Relaxed structures from a DFT study of HCOO adsorbed on Rh(111) precovered with 1.3 (Cp) per nm²

They can include metastable forms and reference structures, such as a clean host or a free molecule. Learned potentials proposed many of the starting structures, and made any amorphous part.

A slab (C11H11O2Rh100), relaxed in rev-vdW-DF2 with the first 50 atoms held:
124
Lattice="13.4753 0 0 -6.7377 11.67 0 0 0 22.5" pbc="T T F"
Rh 0 1.556 6
Rh 2.695 1.556 6
Rh 5.39 1.556 6
Rh 8.085 1.556 6
Rh 10.78 1.556 6
Rh -1.347 3.89 6
Rh 1.348 3.89 6
Rh 4.043 3.89 6
Rh 6.738 3.89 6
Rh 9.433 3.89 6
Rh -2.695 6.224 6
Rh 0 6.224 6
Rh 2.695 6.224 6
Rh 5.39 6.224 6
Rh 8.085 6.224 6
Rh -4.043 8.558 6
Rh -1.347 8.558 6
Rh 1.348 8.558 6
Rh 4.043 8.558 6
Rh 6.738 8.558 6
Rh -5.39 10.892 6
Rh -2.695 10.892 6
Rh 0 10.892 6
Rh 2.695 10.892 6
Rh 5.39 10.892 6
Rh 1.348 0.778 8.2
Rh 4.043 0.778 8.2
Rh 6.738 0.778 8.2
Rh 9.433 0.778 8.2
Rh 12.128 0.778 8.2
Rh 0 3.112 8.2
Rh 2.695 3.112 8.2
Rh 5.39 3.112 8.2
Rh 8.085 3.112 8.2
Rh 10.78 3.112 8.2
Rh -1.347 5.446 8.2
Rh 1.348 5.446 8.2
Rh 4.043 5.446 8.2
Rh 6.738 5.446 8.2
Rh 9.433 5.446 8.2
Rh -2.695 7.78 8.2
Rh 0 7.78 8.2
Rh 2.695 7.78 8.2
Rh 5.39 7.78 8.2
Rh 8.085 7.78 8.2
Rh -4.043 10.114 8.2
Rh -1.347 10.114 8.2
Rh 1.348 10.114 8.2
Rh 4.043 10.114 8.2
Rh 6.738 10.114 8.2
Rh 1.35 6.997 10.35
Rh 2.7 9.338 10.349
Rh 0.002 -0.001 10.372
Rh 5.389 0.006 10.354
Rh 8.091 0.012 10.361
Rh -1.342 2.327 10.362
Rh 1.34 2.333 10.383
Rh 4.037 2.341 10.373
Rh 9.438 2.345 10.381
Rh 6.739 2.351 10.373
Rh 0.012 4.653 10.383
Rh 2.698 4.662 10.379
Rh 5.391 4.654 10.398
Rh 8.086 4.666 10.372
Rh 10.771 4.655 10.381
Rh -1.355 6.991 10.357
Rh 4.055 7.001 10.356
Rh 6.746 7.002 10.367
Rh 9.423 6.997 10.366
Rh -5.394 9.349 10.374
Rh -2.702 9.332 10.352
Rh -0.001 9.335 10.351
Rh 5.395 9.351 10.376
Rh -4.055 11.668 10.372
Rh 4.058 11.667 10.377
Rh 2.725 1.535 12.497
Rh 5.389 1.527 12.518
Rh 8.078 1.516 12.511
Rh 10.765 1.557 12.508
Rh -1.344 3.892 12.517
Rh -2.665 6.244 12.515
Rh 0.001 6.24 12.519
Rh 5.363 6.249 12.51
Rh 2.689 6.259 12.51
Rh 6.735 8.532 12.508
Rh -4.022 8.556 12.518
Rh -1.34 8.558 12.523
Rh 1.34 8.559 12.522
Rh 4.018 8.552 12.522
Rh -2.675 10.875 12.521
Rh -0.002 10.883 12.525
Rh 2.678 10.874 12.522
Rh -0.009 1.558 12.585
Rh 1.34 3.904 12.606
Rh 4.034 3.884 12.594
Rh 8.092 6.245 12.601
Rh 6.732 3.884 12.672
Rh 9.449 3.888 12.701
Rh -5.372 10.881 12.69
Rh 5.369 10.878 12.699
C -0.011 1.014 14.632
C 8.09 5.676 14.638
C 1.178 0.139 14.689
C 12.295 0.116 14.701
C 7.322 3.432 14.72
C 8.799 3.414 14.733
O 1.554 3.869 14.712
O 3.834 3.885 14.708
C 6.9 4.805 14.682
C 9.26 4.774 14.705
C -5.987 10.437 14.729
C 6.01 10.422 14.734
H 5.922 5.143 15.028
H 11.323 0.444 15.074
H 2.146 0.488 15.053
H -0.01 1.981 15.147
H 6.718 2.615 15.118
H 9.367 2.576 15.141
H 10.231 5.103 15.082
H -5.393 9.619 15.14
H 5.434 9.59 15.14
H 8.098 6.624 15.186
C 2.694 3.881 15.26
H 2.696 3.887 16.369

A slab (C11H11O2Rh100), relaxed in rev-vdW-DF2 with the first 50 atoms held:
124
Lattice="13.4753 0 0 -6.7377 11.67 0 0 0 22.5" pbc="T T F"
Rh 0 1.556 6
Rh 2.695 1.556 6
Rh 5.39 1.556 6
Rh 8.085 1.556 6
Rh 10.78 1.556 6
Rh -1.347 3.89 6
Rh 1.348 3.89 6
Rh 4.043 3.89 6
Rh 6.738 3.89 6
Rh 9.433 3.89 6
Rh -2.695 6.224 6
Rh 0 6.224 6
Rh 2.695 6.224 6
Rh 5.39 6.224 6
Rh 8.085 6.224 6
Rh -4.043 8.558 6
Rh -1.347 8.558 6
Rh 1.348 8.558 6
Rh 4.043 8.558 6
Rh 6.738 8.558 6
Rh -5.39 10.892 6
Rh -2.695 10.892 6
Rh 0 10.892 6
Rh 2.695 10.892 6
Rh 5.39 10.892 6
Rh 1.348 0.778 8.2
Rh 4.043 0.778 8.2
Rh 6.738 0.778 8.2
Rh 9.433 0.778 8.2
Rh 12.128 0.778 8.2
Rh 0 3.112 8.2
Rh 2.695 3.112 8.2
Rh 5.39 3.112 8.2
Rh 8.085 3.112 8.2
Rh 10.78 3.112 8.2
Rh -1.347 5.446 8.2
Rh 1.348 5.446 8.2
Rh 4.043 5.446 8.2
Rh 6.738 5.446 8.2
Rh 9.433 5.446 8.2
Rh -2.695 7.78 8.2
Rh 0 7.78 8.2
Rh 2.695 7.78 8.2
Rh 5.39 7.78 8.2
Rh 8.085 7.78 8.2
Rh -4.043 10.114 8.2
Rh -1.347 10.114 8.2
Rh 1.348 10.114 8.2
Rh 4.043 10.114 8.2
Rh 6.738 10.114 8.2
Rh 0.006 0.003 10.355
Rh 2.699 0.009 10.355
Rh -1.344 2.341 10.352
Rh 4.042 2.349 10.377
Rh 6.737 2.338 10.354
Rh 9.433 2.343 10.355
Rh 1.351 2.355 10.375
Rh -2.691 4.686 10.379
Rh 0.013 4.665 10.369
Rh 2.697 4.669 10.373
Rh 5.38 4.665 10.376
Rh 8.085 4.678 10.37
Rh -4.041 6.999 10.374
Rh -1.352 6.992 10.372
Rh 1.351 7.004 10.391
Rh 4.038 6.995 10.367
Rh 6.742 6.992 10.37
Rh -5.375 9.326 10.372
Rh -2.706 9.326 10.366
Rh -0.009 9.325 10.378
Rh 2.683 9.323 10.371
Rh 5.395 9.326 10.359
Rh -1.338 11.66 10.381
Rh 1.336 11.663 10.373
Rh 4.039 11.665 10.35
Rh -0.019 1.543 12.524
Rh 2.691 1.525 12.509
Rh 10.783 1.548 12.523
Rh 5.405 1.554 12.517
Rh 8.094 1.562 12.521
Rh -1.35 3.864 12.518
Rh 6.745 3.876 12.523
Rh 9.432 3.851 12.516
Rh -0.02 6.215 12.501
Rh 5.415 6.237 12.512
Rh -1.352 8.561 12.49
Rh 4.057 8.574 12.52
Rh 6.712 8.58 12.512
Rh -5.394 10.907 12.521
Rh -2.708 10.911 12.515
Rh 2.723 10.911 12.507
Rh 5.392 10.897 12.524
Rh 2.706 6.235 12.584
Rh 8.073 6.212 12.614
Rh 1.354 8.565 12.596
Rh -0.002 10.9 12.605
Rh 1.333 3.875 12.694
Rh 4.059 3.883 12.695
Rh -2.691 6.204 12.695
Rh -4.054 8.579 12.692
C 2.689 5.702 14.632
C 8.589 6.511 14.646
C 1.954 3.446 14.733
C 3.432 3.448 14.735
C 1.512 4.813 14.692
C 3.869 4.817 14.698
C 9.953 5.941 14.704
C -2.567 7.016 14.723
C 8.758 7.978 14.701
C -3.314 8.29 14.723
O 1.201 8.7 14.707
O 0.069 10.682 14.708
H 1.372 2.619 15.143
H 4.017 2.623 15.144
H 10.15 4.937 15.083
H 0.543 5.153 15.061
H 4.838 5.161 15.062
H 2.676 6.67 15.145
H -1.553 6.939 15.121
H 7.977 8.643 15.073
H -2.892 9.216 15.118
H 7.775 6.032 15.202
C 0.627 9.689 15.255
H 0.613 9.68 16.364

A slab (C11H11O2Rh100), relaxed in rev-vdW-DF2 with the first 50 atoms held:
124
Lattice="13.4753 0 0 -6.7377 11.67 0 0 0 22.5" pbc="T T F"
Rh 0 1.556 6
Rh 2.695 1.556 6
Rh 5.39 1.556 6
Rh 8.085 1.556 6
Rh 10.78 1.556 6
Rh -1.347 3.89 6
Rh 1.348 3.89 6
Rh 4.043 3.89 6
Rh 6.738 3.89 6
Rh 9.433 3.89 6
Rh -2.695 6.224 6
Rh 0 6.224 6
Rh 2.695 6.224 6
Rh 5.39 6.224 6
Rh 8.085 6.224 6
Rh -4.043 8.558 6
Rh -1.347 8.558 6
Rh 1.348 8.558 6
Rh 4.043 8.558 6
Rh 6.738 8.558 6
Rh -5.39 10.892 6
Rh -2.695 10.892 6
Rh 0 10.892 6
Rh 2.695 10.892 6
Rh 5.39 10.892 6
Rh 1.348 0.778 8.2
Rh 4.043 0.778 8.2
Rh 6.738 0.778 8.2
Rh 9.433 0.778 8.2
Rh 12.128 0.778 8.2
Rh 0 3.112 8.2
Rh 2.695 3.112 8.2
Rh 5.39 3.112 8.2
Rh 8.085 3.112 8.2
Rh 10.78 3.112 8.2
Rh -1.347 5.446 8.2
Rh 1.348 5.446 8.2
Rh 4.043 5.446 8.2
Rh 6.738 5.446 8.2
Rh 9.433 5.446 8.2
Rh -2.695 7.78 8.2
Rh 0 7.78 8.2
Rh 2.695 7.78 8.2
Rh 5.39 7.78 8.2
Rh 8.085 7.78 8.2
Rh -4.043 10.114 8.2
Rh -1.347 10.114 8.2
Rh 1.348 10.114 8.2
Rh 4.043 10.114 8.2
Rh 6.738 10.114 8.2
Rh 2.691 0.005 10.369
Rh -1.34 2.333 10.354
Rh 1.352 2.349 10.373
Rh 4.04 2.345 10.378
Rh 6.734 2.333 10.35
Rh 9.432 2.331 10.351
Rh -2.692 4.671 10.355
Rh 0.018 4.662 10.372
Rh 2.697 4.668 10.372
Rh 5.378 4.666 10.378
Rh 8.081 4.678 10.359
Rh -4.047 7.018 10.372
Rh -1.342 6.999 10.354
Rh 1.355 7.006 10.392
Rh 4.038 6.996 10.362
Rh 6.73 7.012 10.38
Rh -5.39 9.335 10.373
Rh -2.707 9.329 10.369
Rh -0.001 9.331 10.377
Rh 2.69 9.325 10.372
Rh 5.403 9.322 10.377
Rh -6.724 11.667 10.365
Rh -1.345 11.659 10.383
Rh 1.336 11.66 10.373
Rh 4.048 11.66 10.356
Rh 2.694 1.534 12.51
Rh -0.019 1.554 12.521
Rh 5.408 1.559 12.517
Rh 8.096 1.567 12.521
Rh 10.778 1.559 12.522
Rh -1.366 3.877 12.522
Rh 6.753 3.876 12.523
Rh 9.433 3.881 12.525
Rh -2.691 6.206 12.517
Rh -0.037 6.223 12.509
Rh 5.405 6.228 12.513
Rh 8.089 6.184 12.511
Rh -1.364 8.532 12.503
Rh 4.044 8.561 12.517
Rh -2.677 10.905 12.508
Rh 2.718 10.914 12.506
Rh 5.367 10.91 12.512
Rh 2.701 6.232 12.582
Rh 1.35 8.563 12.6
Rh -5.393 10.912 12.606
Rh 0.002 10.898 12.605
Rh 1.326 3.881 12.693
Rh 4.059 3.883 12.699
Rh -4.028 8.552 12.689
Rh 6.723 8.554 12.703
C 2.683 5.703 14.63
C -5.386 10.339 14.641
C 1.943 3.449 14.733
C 3.421 3.447 14.738
C 1.504 4.817 14.69
C 3.861 4.815 14.7
C -4.63 8.09 14.73
C 7.368 8.08 14.734
O 1.257 8.734 14.707
C 6.915 9.444 14.705
C -4.199 9.46 14.697
O 0.074 10.686 14.707
H 1.356 2.626 15.145
H 4.005 2.622 15.15
H 0.534 5.162 15.053
H 4.831 5.152 15.069
H 2.67 6.671 15.143
H 6.795 7.246 15.14
H -4.04 7.264 15.129
H -3.229 9.808 15.059
H 5.946 9.778 15.08
H -5.391 11.287 15.192
C 0.662 9.71 15.255
H 0.658 9.708 16.364

A slab (C11H11O2Rh100), relaxed in rev-vdW-DF2 with the first 50 atoms held:
124
Lattice="13.4753 0 0 -6.7377 11.67 0 0 0 22.5" pbc="T T F"
Rh 0 1.556 6
Rh 2.695 1.556 6
Rh 5.39 1.556 6
Rh 8.085 1.556 6
Rh 10.78 1.556 6
Rh -1.347 3.89 6
Rh 1.348 3.89 6
Rh 4.043 3.89 6
Rh 6.738 3.89 6
Rh 9.433 3.89 6
Rh -2.695 6.224 6
Rh 0 6.224 6
Rh 2.695 6.224 6
Rh 5.39 6.224 6
Rh 8.085 6.224 6
Rh -4.043 8.558 6
Rh -1.347 8.558 6
Rh 1.348 8.558 6
Rh 4.043 8.558 6
Rh 6.738 8.558 6
Rh -5.39 10.892 6
Rh -2.695 10.892 6
Rh 0 10.892 6
Rh 2.695 10.892 6
Rh 5.39 10.892 6
Rh 1.348 0.778 8.2
Rh 4.043 0.778 8.2
Rh 6.738 0.778 8.2
Rh 9.433 0.778 8.2
Rh 12.128 0.778 8.2
Rh 0 3.112 8.2
Rh 2.695 3.112 8.2
Rh 5.39 3.112 8.2
Rh 8.085 3.112 8.2
Rh 10.78 3.112 8.2
Rh -1.347 5.446 8.2
Rh 1.348 5.446 8.2
Rh 4.043 5.446 8.2
Rh 6.738 5.446 8.2
Rh 9.433 5.446 8.2
Rh -2.695 7.78 8.2
Rh 0 7.78 8.2
Rh 2.695 7.78 8.2
Rh 5.39 7.78 8.2
Rh 8.085 7.78 8.2
Rh -4.043 10.114 8.2
Rh -1.347 10.114 8.2
Rh 1.348 10.114 8.2
Rh 4.043 10.114 8.2
Rh 6.738 10.114 8.2
Rh 1.346 2.329 10.345
Rh -1.348 7.004 10.349
Rh 4.04 2.331 10.352
Rh 6.742 2.332 10.354
Rh 9.447 2.321 10.37
Rh 12.127 2.326 10.378
Rh -2.685 4.664 10.369
Rh -0.013 4.663 10.383
Rh 2.693 4.682 10.357
Rh 5.39 4.681 10.356
Rh 8.091 4.676 10.355
Rh -4.044 7.017 10.376
Rh 1.348 7.018 10.377
Rh 4.043 7.027 10.377
Rh 6.734 7.019 10.367
Rh -2.706 9.331 10.374
Rh 0.011 9.327 10.372
Rh 2.698 9.338 10.374
Rh 5.388 9.331 10.389
Rh 8.084 9.333 10.375
Rh -4.059 11.657 10.372
Rh -1.35 11.66 10.364
Rh 1.359 11.662 10.361
Rh 4.045 11.669 10.396
Rh 6.742 11.654 10.373
Rh 0.034 1.565 12.504
Rh 2.703 1.581 12.52
Rh 5.39 1.567 12.523
Rh 8.065 1.569 12.518
Rh 1.361 3.888 12.519
Rh 4.046 3.886 12.526
Rh 6.728 3.888 12.524
Rh 9.405 3.899 12.506
Rh -2.689 6.22 12.516
Rh -0.012 6.218 12.52
Rh 2.694 6.187 12.51
Rh 5.393 6.206 12.523
Rh 8.081 6.188 12.51
Rh -1.346 8.538 12.513
Rh -2.669 10.916 12.508
Rh -0.03 10.911 12.51
Rh 5.401 10.915 12.498
Rh 10.774 1.566 12.601
Rh -1.343 3.893 12.608
Rh 6.743 8.542 12.605
Rh 2.675 10.905 12.582
Rh -4.023 8.54 12.688
Rh 1.32 8.549 12.692
Rh 4.041 8.55 12.694
Rh -5.378 10.911 12.698
C 7.261 8.839 14.642
C 2.638 10.374 14.629
O 10.909 1.699 14.709
O -1.482 3.706 14.708
C 1.921 8.113 14.735
C 3.399 8.126 14.734
C 8.617 8.254 14.696
C -3.888 9.313 14.721
C 1.468 9.476 14.693
C 3.823 9.499 14.688
C 7.451 10.307 14.701
C -4.617 10.598 14.724
H 8.802 7.244 15.066
H 1.345 7.279 15.139
H 3.986 7.305 15.15
H -2.875 9.215 15.114
H 0.493 9.811 15.051
H 4.777 9.859 15.067
H 6.691 10.99 15.087
H 2.641 11.341 15.143
H -4.183 11.516 15.122
H 6.456 8.362 15.211
C 11.457 2.703 15.257
H 11.463 2.7 16.365
